Calculated properties

Formula & Space group & Case & Functional & Remark & Result \\
\hline
Ge$_2$SnPbC$_2$ & Pmm2 & 2/2 SL & DFT-r2SCAN & doubtful: the cells may differ in a second way, such as a distortion that only some of them made, so their differences needn't come from the stated change & electronic DOS in a window of about ±0.4 eV centered on the Fermi energy 0.281 states/eV per atom \\
intermetallic Y$_2$AgMg & Fm$\bar{3}$m & - & DFT-PBEsol & - & electronic DOS in a window of about ±0.4 eV centered on the Fermi energy 1.082 states/eV per atom \\
ordered ZnInAsSe$_{0.5}$S$_{0.5}$ & Pm & 1/1 SL & DFT-r2SCAN & - & electron effective mass 0.07 m_e \\
LiLa$_2$AuO$_2$S$_2$ & P$\bar{4}$m2 & - & DFT-r2SCAN & - & volume per atom 18 Å³ per atom \\
Ag2AlInSe4 & Pm & 1 + 1 superlattice & DFT-r2SCAN & - & electronic DOS in a window of about ±0.4 eV centered on the Fermi energy 0.052 states/eV per atom \\
ordered Ba$_{0.5}$Sr$_{0.5}$NiZnSiGe & C222 & 1/1 SL & DFT-r2SCAN & - & calculated density 5.856 g cm⁻³; average distance from each atom to its closest neighbor 2.587 Å; lattice constant a 5.781 Å; length of lattice vector b 10.66 Å; cell length c 6.206 Å; avg. distance from Ge to its 5 NNs 2.667 Å \\
YZrCoNiAl & Pmm2 & 2 + 2 superlattice & DFT (LDA) & - & electronic DOS in a window of about ±0.4 eV centered on the Fermi energy 0.971 states/eV per atom \\
intermetallic Y$_2$PtAl & Amm2 & - & PET-OMat-S (machine-learned potential) & doubtful: it relaxed to a cell whose proportions differ from the given one's by over 8% & B$_0$ 76 GPa \\